First-principles data

When the reaction O-H* + MoF6 → O-MoF5* + HF at a full inhibitor layer of butylphosphonic acid (bound by BuPO3H2 + OH* → PC4H10O3* + H2O; 5.4 per nm²) on amorphous Al2O3 surface with an OH density of 7.2 nm⁻² (1.11 nm² cell, gas at 10 Pa) is calculated with transition-state theory on optB88-vdW//r2SCAN+rVV10 (remark: not checked against measurements; from a constrained structure, not a true saddle; one patch of a glass that a learned potential made; the final products' energy is unknown; the reference layer relaxed to a lower form; the slab has a lower form; with estimated vibrations), the log10(net TOF / s⁻¹) at 250 °C, without competing reactions is -48.3, the log10(net TOF / s⁻¹) at 400 °C, without competing reactions is -37.7 and the log10(net TOF / s⁻¹) at 550 °C, without competing reactions is -31.0. When the reaction Co(CO)3(NO) → Co(CO)2(NO)* + CO* on TiN(100) (clean surface) (1.16 nm² cell, gas at 10 Pa) is calculated with transition-state theory on r2SCAN+rVV10 (remark: this method missed its lab check on sticking probabilities; a structure isn't fully relaxed; from a constrained structure, not a true saddle; its electronic state is in doubt; the adsorbed molecule has a nearly broken bond; the product can fall back, so it assumes a further step that takes 1 s; with estimated vibrations), the log10(net TOF / s⁻¹) at 150 °C, without competing reactions is -4.5, the log10(net TOF / s⁻¹) at 250 °C, without competing reactions is -3.5, the log10(net TOF / s⁻¹) at 350 °C, without competing reactions is -2.8 and the log10(net TOF / s⁻¹) at 450 °C, without competing reactions is -2.4. When the reaction O-H* + Mo(MeCp)(CO)2(NO) → O-Mo(CO)2(NO)* + MeCpH (Mo(MeCp)(CO)2(NO) = dicarbonyl(methylcyclopentadienyl)(nitrosyl)molybdenum) at a full inhibitor layer of acetic acid (bound by AcOH + OH* → C2H3O2* + H2O; 3.4 per nm²) on amorphous SiO2 surface with an OH density of 4.1 nm⁻² (1.45 nm² cell, gas at 10 Pa) is calculated with transition-state theory on r2SCAN+rVV10 (remark: not checked against measurements; one patch of a glass that a learned potential made; the slab has a lower form; with estimated vibrations), the log10(net TOF / s⁻¹) at 150 °C, without competing reactions is -22.0, the log10(net TOF / s⁻¹) at 250 °C, without competing reactions is -18.0 and the log10(net TOF / s⁻¹) at 350 °C, without competing reactions is -15.3. When the reaction C8H18O3P* + H2 → OctPO3H2 + H* at a full inhibitor layer of octylphosphonic acid (bound by OctPO3H2 → PC8H18O3* + ½ H2; 5.4 per nm²) on bare copper(111) (1.48 nm² cell, gas at 10 Pa) is calculated with transition-state theory on rev-vdW-DF2//r2SCAN+rVV10 (remark: r2SCAN+rVV10 missed its lab check on layers' densities and losses; a higher saddle may lie on the way; other bonds change too), the log10(net TOF / s⁻¹) at 150 °C, without competing reactions is -9.0, the log10(net TOF / s⁻¹) at 250 °C, without competing reactions is -6.8, the log10(net TOF / s⁻¹) at 350 °C, without competing reactions is -5.3 and the log10(net TOF / s⁻¹) at 450 °C, without competing reactions is -4.2. We ran transition-state theory on r2SCAN+rVV10 on the reaction Hf(NMe2)4 → Hf(NMe2)3* + NMe2* (Hf(NMe2)4 = tetrakis(dimethylamido)hafnium) at a full inhibitor layer of phenylphosphonic acid (bound by PhPO3H2 → PC6H6O3* + ½ H2; 2.0 per nm²) on bare tungsten(110) (1.48 nm² cell, gas at 10 Pa) (remark: not checked against measurements; from a constrained structure, not a true saddle; other bonds change too; with estimated vibrations) and found that its log10(net TOF / s⁻¹) at 150 °C, without competing reactions is -20.9, its log10(net TOF / s⁻¹) at 250 °C, without competing reactions is -18.2 and its log10(net TOF / s⁻¹) at 350 °C, without competing reactions is -16.4. We ran transition-state theory on optB88-vdW//r2SCAN+rVV10 on the reaction CCTBA → Co2(CO)5(C6H10)* + CO* (CCTBA = dicobalt hexacarbonyl tert-butylacetylene) at a full inhibitor layer of butanethiol (bound by BuSH → C4H9S* + ½ H2; 5.7 per nm²) on bare ruthenium(0001) (1.57 nm² cell, gas at 10 Pa) (remark: not checked against measurements; a surface atom is drawn up, over an unknown barrier; from a constrained structure, not a true saddle; the final products' energy is unknown; the inhibitors move aside, over an unknown barrier; with estimated vibrations) and found that its log10(net TOF / s⁻¹) at 150 °C, without competing reactions is -59.8, its log10(net TOF / s⁻¹) at 250 °C, without competing reactions is -49.5 and its log10(net TOF / s⁻¹) at 350 °C, without competing reactions is -42.4. When the reaction [C4H9S]* + Ru(tmm)(CO)3 → [C4H9S]Ru(tmm)(CO)2* + CO (Ru(tmm)(CO)3 = tricarbonyl(trimethylenemethane)ruthenium) at a full inhibitor layer of butanethiol (bound by BuSH → C4H9S* + H*; 0.8 per nm²) on bare amorphous HfO2 surface (1.19 nm² cell, gas at 10 Pa) is calculated with transition-state theory on rev-vdW-DF2//r2SCAN+rVV10 (remark: not checked against measurements; an unconfirmed saddle; one patch of a glass that a learned potential made; with estimated vibrations), the log10(net TOF / s⁻¹) at 150 °C, without competing reactions is -9.8, the log10(net TOF / s⁻¹) at 250 °C, without competing reactions is -7.9 and the log10(net TOF / s⁻¹) at 350 °C, without competing reactions is -6.6. When the reaction O-H* + Ru(tmm)(CO)3 → O-Ru(CO)3(tmm·H)* (Ru(tmm)(CO)3 = tricarbonyl(trimethylenemethane)ruthenium) at a full inhibitor layer of bis(dimethylamino)dimethylsilane (bound by SiMe2(NMe2)2 + H* → SiC4H12N* + C2H7N; 2.0 per nm²), less one molecule per cell, on a-MoO3 surface (4.1 OH nm⁻²) representing the native oxide of molybdenum (1.46 nm² cell, gas at 10 Pa) is calculated with transition-state theory on rev-vdW-DF2//r2SCAN+rVV10 (remark: not checked against measurements; an unconfirmed saddle; one patch of a glass that a learned potential made; with estimated vibrations), the log10(net TOF / s⁻¹) at 150 °C, without competing reactions is -8.6, the log10(net TOF / s⁻¹) at 250 °C, without competing reactions is -7.2 and the log10(net TOF / s⁻¹) at 350 °C, without competing reactions is -6.3.